DFT results

r2SCAN+rVV10 predicts that the B2 TbZn(110)/cubic TiN(100) interface has an ideal work of separation of 2.00 J m-2, a shortest interatomic distance across the interface of 2.19 Å and a work function difference (TbZn minus TiN) of 0.830 eV.